Q: What does DFT (r2SCAN) give for La$_2$AgAuO$_6$ [Pm, monoclinic]?
A: The formation energy is -2.04 eV per atom.

Q: What does SevenNet-l3i5+D3(BJ) (machine-learned potential) give for SeAsPO$_6$F$_2$ [P3, trigonal]?
A: The formation energy is -1.42 eV per atom.

Task: estimate the PET-OMat-S+D3(BJ) (machine-learned potential) result for NaSnSb [R3m, rhombohedral].
Answer: formation energy -0.25 eV per atom

Task: estimate the DFT-PBEsol result for ScGe$_2$TaO$_8$ [I-4, tetragonal].
Answer: formation energy -2.47 eV per atom